DFT results

Crystal  Space group  Theory  Result
tetragonal HfCoBN  P4/nmm, no. 129  DFT (r2SCAN)  logarithmic volume derivative of the magnetic moment 9.47; B 275 GPa
cubic Mg6NiO8  Fm-3m, no. 225  r2SCAN+U  Pugh's ratio B/G 1.34; vl 9.01 km/s; shear-wave speed cs 5.51 km/s; Debye-averaged speed of sound 6.09 km/s; Debye characteristic temperature 852 K; minimum lattice thermal conductivity κ_min 2.5 W/m-K
monoclinic RbSc5Te8  C2/m, no. 12  r2SCAN+rVV10  Pugh's ratio B/G 1.70; vl 3.50 km/s; shear-wave speed cs 2.01 km/s; Debye-averaged speed of sound 2.23 km/s; Debye characteristic temperature 211 K; minimum lattice thermal conductivity κ_min 0.42 W/m-K
Ti4Rh2Pd3  C2/m  DFT (r2SCAN)  partial DOS of Ti 3d states at EF per eV and Ti atom 1.16; partial DOS of Rh 4d states at EF per eV and Rh atom 0.37; partial DOS of Pd 4d states at EF per eV and Pd atom 0.21
Tl3FeF6  P21/c  r2SCAN+U  Tl 6s electron count per atom (filled states) 1.8; thallium 6s band centre (filled states only, valence band top at zero) -2.17 eV; Tl 6p electron count per atom (filled states) 0.5; thallium 6p band centre (filled states only, valence band top at zero) -3.07 eV; Fe 3d electron count per atom (filled states) 5.5; iron 3d band centre (filled states only, valence band top at zero) -5.70 eV
Cu2RhBr6  C2/m  hybrid DFT (HSE06)  theoretical single-spin-channel band gap 1.95 eV
monoclinic Pt3Bi5Te  P2/m, no. 10  r2SCAN+rVV10  ρλ along the worst axis 29.3 ×10⁻¹⁶ Ω m²
monoclinic K3Sb2  C2/c, no. 15  r2SCAN+rVV10  theoretical E_gap 0.0 eV